formula & symmetry & case & theory & remark & result \\
\hline
tetragonal Mn2CaBaO5 & P4/mmm, tetragonal & - & r2SCAN & not the ground state & atomic volume 13 A^3/atom \\
monoclinic SrBa3 & C2/m, monoclinic & - & r2SCAN & - & formation enthalpy 0.0 eV atom⁻¹ \\
K2SnSe3 & P-1 & neutral Sn vacancy, 36-atom cell & HSE06 & - & mean outward NN displacement Δr around the defect -0.530 Å; greatest distance moved by any host atom 2.083 Å \\
monoclinic Cd2MgCaBa2P2As2 & Cm, monoclinic & - & r2SCAN & - & reciprocal of the direction-averaged inverse hole effective mass 0.326 m_e; Hill-averaged shear modulus GH 30.35 GPa; polycrystalline Young's modulus (Hill) 75.71 GPa; mixing energy relative to BaCaCdPAs and BaMgCdPAs in the Cmc21 structure -1.148 meV/atom; Poisson's ratio from the Hill-averaged bulk and shear moduli 0.247; longitudinal acoustic velocity (polycrystalline average) 4.304 km s⁻¹ \\
rhombohedral Mo2Ta3 & R-3m, rhombohedral & Ti dopant on a Ta site (TiTa) (next to 7 Mo and 7 Ta), site fraction 1/21 & HSE06 & doubtful: it includes the strain energy of another functional's geometry & substitution energy 0.3 eV \\
NbMoN & P4/nmm & - & PBEsol & - & N(E) within ~0.2 eV of EF 0.297 states/eV per atom; Hill-averaged shear modulus GH 174.1 GPa; polycrystalline Young's modulus (Hill) 440.3 GPa; elastic constant C11 557.9 GPa; elastic constant C12 223.2 GPa; elastic constant C13 173.1 GPa \\
tetragonal Zn3Ni2Rh (101) & P4/mmm, tetragonal & 8.3-Å-thick slab & HSE06 & doubtful: it includes the strain energy of another functional's geometry & surface energy 2.1 J m-2 \\
orthorhombic SbAsS3 & Pnma, orthorhombic & Hg dopant on a Sb site (HgSb), site fraction 1/8 & PET-MAD-S 1.6 (machine-learned potential) & doubtful: it includes the strain energy of another functional's geometry & substitution energy 0.6 eV \\
ScPd2Ag & P4/mmm & Li substituting for Ag, 1 in 8 & HSE06 & - & N(E) within ~0.4 eV of EF 0.317 states/eV per atom \\
Sn4GeSi3 & R3m & neutral Si vacancy (next to 3 Ge and 1 Si), 32-atom cell, from the pure elements & LDA & - & formation energy E_f 1.8 eV \\
tetragonal MnN (100) & I4/m, tetragonal & 11.1-Å-thick slab & PBEsol & - & N(E) within ~0.2 eV of EF 0.685 states/eV per atom; spin polarization around the Fermi energy -9.99 %; maximum site-projected spin moment 1.573 Bohr magnetons \\
rhombohedral LuKO2 & R-3m, rhombohedral & neutral missing Lu atom (VLu), 28-atom supercell, elemental reference states & SevenNet-l3i5+D3(BJ) (machine-learned potential) & - & formation energy E_f 13.1 eV \\
W2MoCrN4 & P-6m2 & (11-20) surface, 7.0 Å film & WC & doubtful: it includes the strain energy of another functional's geometry & surface energy 2.7 J m-2 \\
Cd4SnS5 & I4/mmm & neutral Cd vacancy (site 2 of 2), 50-atom cell & r2SCAN & - & mean outward NN displacement Δr around the defect 0.170 Å; greatest distance moved by any host atom 0.199 Å \\
SnGe10Si & Cm & - & r2SCAN & - & unit-cell edge length a 15.06 Å; lattice constant b 4.035 Å; c 9.655 Å \\
trigonal ErRb3P2O8 & P-3m1, trigonal & Cs dopant on a Rb site (CsRb) (12-fold site), with 16.7% cesium & PBEsol+SOC & doubtful & net magnetic moment of the simulation cell (spin only) 5.754 Bohr magnetons; maximum site-projected spin moment 2.742 Bohr magnetons; max. abs. orbital moment on a single atom 4.463 Bohr magnetons \\
hexagonal Pb3Zr5As & P63/mcm, hexagonal & Sb dopant on an As site (SbAs), site fraction 1/4 & AM05 & doubtful: it includes the strain energy of another functional's geometry & substitution energy 1.4 eV \\
monoclinic Pt4Co3Fe2 (001) & C2/m, monoclinic & 7.5-Å-thick slab & LDA & doubtful: it includes the strain energy of another functional's geometry & surface energy 3.2 J m-2 \\
monoclinic CuAgCo & P2/m, monoclinic & - & MACE-MPA-0 (machine-learned potential) & - & atomic volume 14 A^3/atom \\
Hf2VS3Se3 & P1 & - & rVV10 & - & unit-cell edge length a 3.621 Å; lattice constant b 5.947 Å; c 9.609 Å \\
trigonal Pd2PtHfTe8 & P3m1, trigonal & neutral missing Pd atom (VPd) (site 1 of 2), calculated in a cell of 36 atoms & r2SCAN & - & N(E) within ~0.4 eV of EF 0.388 states/eV per atom \\
trigonal HgCd3S2Te2 (11-20) & P3m1, trigonal & 4.4-Å-thick slab & r²SCAN+D3(BJ) & doubtful: it includes the strain energy of another functional's geometry & surface energy 0.3 J m-2 \\
hexagonal Hf4C2AsS & P-6m2, hexagonal & - & SevenNet-l3i5 (machine-learned potential) & - & lowest ω_opt(Γ) (< 0 if imaginary) 59.37 cm^-1 \\
YRuCo2Ga4 & R-3m & (10-10) surface, 4.7 Å film & HSE12s & - & net spin moment 0.6 Bohr magnetons per atom \\